When NiFe3B4 (Pm) is calculated with GGA-PBEsol, the average of the 7 shortest interatomic distances from the Ni site is 2.123 Å.